Simulation summary

r2SCAN molecular dynamics predicts that the recoil ejection of HfF from the surface of hydroxylated monoclinic HfO2(-111), with 2.3 terminal OH and 2.3 bridging OH per nm², then modified (OH replaced by F: 3.1 per nm²) (kick along the outward normal to the group HfF as a whole with ligands that it shared with its neighbours, which has 6 Hf-O and 1 F-Hf bonds to the surface and whose Hf lies 2.66 Å below the highest atom, 1.31 nm² cell at 0 K, one trajectory after a recoil of 22.49 eV, the departing fragment being the kicked atoms with any ligands that hung on them, less any that have broken away) (remark: may be off, as the trajectory didn't conserve energy well) has a greatest force pulling the departing fragment back of 6.44 eV/Å and a rise of the departing fragment at the greatest force of 0.87 Å.